Simulation summary

Formula; Space group; Case; Functional; Remark; Result; lab value
CuTiP₂; P4/nmm; -; DFT (PBEsol); -; "min. optical phonon freq. at Γ (imag. as negative) 100.5 cm⁻¹; phonon-limited basal-plane resistivity at 300 K 17.12 uOhm cm; 300 K lattice-scattering resistivity along c 54.68 uOhm cm; electron-phonon coupling strength λ 0.361; mean free path of electrons at 300 K 7.086 nm"; -
ZnCu; P6̄m2; -; DFT (PBEsol); -; resistivity ρ at 300 K 4.0 uOhm cm; ZnCu (Pm-3m): resistivity = 5 μΩ cm
Ag₃Si; Cmmm; -; MACE-MPA-0 (machine-learned potential); -; "G_Hill 20.03 GPa; VRH Young's modulus 55.58 GPa; ν (Hill average) 0.388; v_L (polycrystal) 3.583 km/s; polycrystalline shear wave velocity 1.535 km/s; Debye temperature from elastic constants 200.2 K"; -
CsRbCaCl₄; I4mm; +2.4% biaxial strain in the (001) plane, other dimensions held; r2SCAN meta-GGA; without LO-TO splitting; ω_max(Γ) 247 cm⁻¹; -
Ag₄NiAu; P4/mmm; on the lattice of Rh4NiAu; r2SCAN meta-GGA; -; mean density of states in a window of roughly ±0.2 eV centred on E_F 0.362 states/eV per atom; -
Mg2Zn2SeTe3; Cm; -; DFT-LDA; doubtful: it includes the strain energy of another functional's geometry; heat of formation -0.66 eV atom⁻¹; -
Rb2HgSe; Fm-3m; on the lattice of Cs2HgSe; M06-SX; -; calculated smallest direct gap 2.485 eV; -
HfCo₂Si₂; I4/mmm; -; DFT (PBEsol); -; heat of formation -0.83 eV atom⁻¹; -